Calculated properties

Compound & Case & Functional & Remark & Result \\
\hline
amorphous phase of In-Ga-Zn-O with 1:3:6 cation stoichiometry & Zn atom (bonded to 4 O; 3.42 Å from the defect) (the higher in coupling of 2 such) at an O vacancy with one H 2.5 Å away (charge -1; as H on metal; the missing O was bonded to 1 Ga and 2 Zn; the metals nearest to the vacant site are Zn at 1.3 Å, Ga at 1.7 Å, Ga at 2.8 Å, Zn at 2.9 Å and Zn at 3.4 Å) & HSE06 on r²SCAN geometries & such values missed their lab check; a learned potential made the glass; metals trap two of the electrons, and in HSE06 such forms are almost never as stable as charge +1 & ⁶⁷Zn quadrupolar coupling constant C_Q 21.4 MHz \\
the aqueous equilibrium [TeO(C2O4)(OH)3]⁻ + C2H2O4 ⇌ [TeO(C2HO4)2(OH)3]⁻ & ligand, in any protonation state: oxalate & ωB97M-V/C-PCM//B3LYP-D4 with no outer waters & not checked against measurements, and ωB97M-V/SMD's mean absolute error on binding constants is 9.3 log units & decadic logarithm of K$_{eq}$ at 25 °C -8.2 \\
the reaction Rh(Me-amd)(CO)2* → Rh(CH3NC(CH3)NCH2)(CO)2* + H* on Rh(111) precovered with 10.2 H per nm² & 1.57 nm² cell, Me-amd: N,N'-dimethylacetamidinate & harmonic transition-state theory on optB88-vdW//rev-vdW-DF2 & the same calculation in rev-vdW-DF2 missed its lab check on clean surfaces' barriers; may be too fast, as any rise to the separated fragments isn't counted & log10 of the unblocked reaction probability per gas-surface encounter at 300 °C (no blocking by the layer) 0.0 \\
tetragonal SrTiO$_{3}$ & Ru substituting for Ti (Ru$_\text{Ti}$), net spin 2 μB at charge 0 and 1 μB at charge -1 & r²SCAN + one-dimensional multiphonon theory with HSE06 coupling & depends on the cell's size; may include a distortion of the host itself; such values missed their lab check badly, and real capture can be far faster & direct multiphonon electron capture cross-section at room temperature, charge state 0 8.9e-15 cm² \\
polar Pca2₁ phase of ZrO$_{2}$ with 9.38 cat.% La and 9.38 cat.% V & stress-free, one quasi-random Zr26La3V3O64 cell, uniform polarization reversal with the polar and spacer layers swapping roles & r²SCAN+rVV10 & the polar phase is strongly distorted & average relative displacement of anions and cations on polarization reversal 0.469 Å; mean effective charge of an anion over its switching displacement -1.98 e \\
unimolecular decomposition of Si$_{2}$Br$_{6}$ to 2 SiBr$_{3}$ in the gas phase & parent molecule: hexabromodisilane & CCSD(T)//ωB97X-D3(BJ) & not checked against measurements & dissociation energy at 0 K 3.21 eV \\
amorphous phase of In-Ga-Zn-O with 1:2:1 cation stoichiometry & O atom (bonded to 2 Ga and 1 Zn; 3.48 Å from the defect) at an O vacancy holding two H (charge 0; as two H on metals; the missing O was bonded to 2 In, 1 Ga and 1 Zn; nearest metals Zn at 2.1 Å, In at 2.2 Å, Ga at 2.3 Å, In at 2.4 Å and In at 3.3 Å) & HSE06 on r²SCAN geometries & such values missed their lab check; a learned potential made the glass & C_Q(¹⁷O) 5.11 MHz \\
Si0.5Ge0.5(100), with OH on each dimer's Si and H on its Ge, on alternate sides of the row & F atom (in F5W; bonded to W; accepting an H bond from O; one of 5 alike) of the adsorbed product of the step O-H* + WF6 → O-WF5* + HF, coverage 0.82 per nm² & r²SCAN on r²SCAN+rVV10 geometries & one random arrangement of the alloy; the product may have lower forms; less sure, as electrons probably drifted into a level that the hole pulls down & F Bader charge (core-hole state, incl. hole charge) 0.01 e; increase in the adsorbate's Bader electron population with the core hole (an overestimate of the charge transfer) 0.34 \\
a Ge dangling bond (backed by three Ge) near the interface of GeO2 on Ge(001) & 1.5 Å into the Ge from interface 2, total charge 0, reaction: Ge• + HCl → Ge-Cl + H & DFT-HSE06 & one path at one site in one model; the released atom ends up bonded, not free; an end point may not be fully relaxed; not checked against measurements & ΔE$_{FS}$ vs. DB⁰ + HCl(g) 1.42 eV \\
amorphous InGaZnO4 & O atom (bonded to 2 In and 2 Zn; 3.32 Å from the defect) at interstitial H (charge +1; as a hydroxyl; nearest metals In at 2.5 Å, Zn at 2.5 Å, Zn at 2.5 Å, Ga at 2.8 Å and Zn at 3.1 Å) & LAK on r²SCAN geometries & such values missed their lab check; a learned potential made the glass & C_Q(¹⁷O) 0.82 MHz \\
gaseous Nb(OMe) & name: methoxoniobium & binary-encounter-Bethe (BEB) theory on G0W0 levels//ωB97X-D3(BJ) & not checked against measurements & total electron-impact ionization cross section Q$_{ion}$(50 eV) 12.0 Å²; total electron-impact ionization cross section Q$_{ion}$(70 eV) 12.2 Å²; total electron-impact ionization cross section Q$_{ion}$(100 eV) 11.7 Å²; total electron-impact ionization cross section Q$_{ion}$(200 eV) 9.12 Å²; total electron-impact ionization cross section Q$_{ion}$(500 eV) 5.32 Å²; total electron-impact ionization cross section Q$_{ion}$(1000 eV) 3.22 Å² \\
the product complex of the gas-phase ligand exchange RhCl3 + In(CH3)3 → Rh(CH3)Cl2 + In(CH3)2Cl & singlet & r²SCAN-D4//ωB97X-D3(BJ) & not checked against measurements; a ground state's spin is unsure & 298 K enthalpy referenced to the isolated reactants -311.4 kJ/mol \\
α-cristobalite SiO2(101) with 4.9 single silanols per nm² & reaction Mg-O-H* + TiCl4 → Mg-O-TiCl3* + HCl (next cycle's ligand exchange; following O-H* + MgCp2 → O-Mg(C5H5)* + CpH and then O-Mg(C5H5)* + H2O → O-Mg(OH)* + CpH; the grafted Mg is bonded to two O and one OH of the surface), 1.63 nm² cell & HSE06-D3(BJ)//r²SCAN+rVV10 & r2SCAN+rVV10 missed its lab check on barriers; other bonds change too; the reference surface relaxed to a lower form; the starting fragment isn't quite the equation's & energy barrier relative to the adsorbed reactants 0.78 eV; effective barrier with desorption included (largest climb from any state to a later one along the reaction path) 0.83 eV \\
planar-constrained hexagonal h-AlN with 8.33% of the cations replaced by In and 8.33% by Y & stress-free, one quasi-random Al40In4Y4N48 cell & DFT-r2SCAN & not checked against measurements & unit-cell edge length a 3.385 Å; unit-cell dimension along the c axis 4.343 Å \\
m-ZrO$_{2}$ & Y substituting for Zr adjacent to an O monovacancy (Y$_\text{Zr}$–V$_\text{O}$), charge -1, on the O site with 3 Zr at 2.05 to 2.16 Å, atom: O with 2 Zr at 2.00 to 2.11 Å and 1 Y at 2.16 Å, 2.2 Å from the defect & HSE06 ΔSCF on r²SCAN geometries & such values missed their lab check & O 1s XPS chemical shift vs. the equivalent site in the defect-free crystal -0.41 eV; O 1s core-level shift with respect to the site-averaged pristine bulk value -0.66 eV \\
CaF2(111) & ligand transfer F* + Hhfac → hfac* + HF, which hands hfac to a top Ca atom (originally bonded to 7 F), 1.52 nm² cell & HSE06-D3(BJ)//r²SCAN+rVV10 & r2SCAN+rVV10 missed its lab check on barriers; a higher saddle may lie on the way; a lower path may exist; no saddle was found & overall activation energy with desorption included, taken as the largest climb from any state to a later one 0.91 eV \\
the reaction CpH* → cyclo[CCH2CHCHCH]* + H* on Hf/N-terminated HfN(100) & - & harmonic transition-state theory on optB88-vdW//rev-vdW-DF2 & the same calculation in rev-vdW-DF2 missed its lab check on barriers & log10 of the forward rate coefficient in s⁻¹ at 200 °C -2.7; log10 of the forward rate coefficient in s⁻¹ at 300 °C 0.3; log10 of the forward rate coefficient in s⁻¹ at 400 °C 2.4; common logarithm of the rate constant of the back reaction in s⁻¹ per site, at 300 °C and unit coverages 4.4; log10 of the reactive sticking probability at 300 °C -0.8 \\
amorphous phase of In-Ga-Zn-O with 4:2:3 cation stoichiometry & In atom (with a share of the trapped electrons; neighbours O at 2.15, 2.16 and 2.20 Å; nearest metal In at 2.88 Å; 2.01 Å from the defect) at an O vacancy with one H 2.8 Å away (charge -1; as H on metal; the missing O was bonded to 3 In; the metals nearest to the vacant site are In at 1.9 Å, In at 2.0 Å, In at 2.5 Å, In at 3.1 Å and In at 3.2 Å) & HSE06 ΔSCF on r²SCAN geometries & not checked against measurements; a learned potential made the glass; metals trap two of the electrons, and in HSE06 such forms are almost never as stable as charge +1; without the cell's charged background, about 0.2 eV higher per unit of positive charge & ΔE$_{B}$(In 3d) with respect to the pristine-film In average -0.28 eV \\
interstitial H near the interface of HfO2 on Si(001) & 7.9 Å into the Si from interface 2, the lower (001) face of Si against HfO2, bonded to 2 Si at charge +1, bonded to 1 Si at charge -1 & DFT-HSE06 & one site in one model; a metastable level; this method missed its lab check & vertical trap level E$_{T}$ − E$_{V}$(Si) for charge +1 → 0 0.98 eV; ionic relaxation energy in charge state 0 after a vertical transition from charge state +1 0.13 eV; vertical trap level E$_{T}$ − E$_{V}$(Si) for charge 0 → +1 0.75 eV; ionic relaxation energy in charge state +1 after a vertical transition from charge state 0 0.11 eV; total mass-weighted displacement, +1/0 3.4 amu^½ Å \\
otherwise passivated Si(001)-(2×1):H surface & reaction GeCl3* + H* → GeCl2* + HCl(g) (elimination from an adsorbed fragment; the group's Cl leaves with the other site's H) at the two atoms of one dimer (Si-GeCl3 and Si-H), 2.36 nm² cell & HSE06-D3(BJ)//r²SCAN+rVV10 & its k-points omit Γ, so the gap may be too wide; the path's product lies well above the lowest & calculated post-reaction bandgap of the thin slab with surface states included and any volatile product desorbed 1.10 eV; E$_{HOMO}$ (slab, vs. vacuum, after reaction, any gas product removed) -5.32 eV; post-reaction slab LUMO (vs. vacuum, any volatile product removed) -4.22 eV \\
C dangling bond (three Si back bonds) near the interface of SiO$_{2}$ with the polar faces of 4H-SiC & 0.8 Å into the 4H-SiC from interface 2, the C face, (000-1), of 4H-SiC against SiO2, total charge +1, reaction: among the atoms of C-H + H in a bond of the channel, a step that breaks C-H and Si-H and forms C-H and C-Si & DFT-HSE06 & one path at one site in one model; a more direct path may be much lower; this method missed its lab check & ΔE$_{TS}$ vs. neutral dangling bond, gas-phase H$_{2}$ and a hole at the 4H-SiC valence band maximum -1.15 eV \\
the aqueous conversion of [Hg(NH2OH)2(H2O)2]²⁺ (square planar, singlet, ligand bound by 2 amine N, protonated at O on N ×2) to [Hg(NH2OH)2(H2O)2]²⁺ (seesaw, singlet, ligand bound by 2 amine N, protonated at O on N ×2) & ligand, in any protonation state: hydroxylamine & ωB97M-V/SMD//B3LYP-D4 with 12 explicit outer waters and a learned potential's vibrations & not checked against measurements; unsure by about 10 kJ/mol & standard Gibbs free energy change at 25 °C 6.0 kJ/mol \\
reaction Ir(acac)(CO)$_{2}$* → Ir(CH$_{3}$C(O)CC(CH$_{3}$)O)(CO)$_{2}$* + H* on Ir(211) precovered with 4.4 Al per nm² & 1.82 nm² cell, acac: acetylacetonate & r²SCAN+rVV10//rev-vdW-DF2 & the same calculation in rev-vdW-DF2 missed its lab check on clean surfaces' barriers; only an estimate, as no saddle converged & E$_{TS}$ − E(gas-phase reactant) -4.55 eV; change in apparent activation energy relative to the clean surface, both measured from the gas phase -0.56 eV \\
amorphous GeO$_{2}$ with one added Ir atom & charge 0, mean over cells & PBEsol on r²SCAN geometries & not checked against measurements; a learned potential made the glass & migration barrier over 10 Å from the lowest-energy site 2.85 eV \\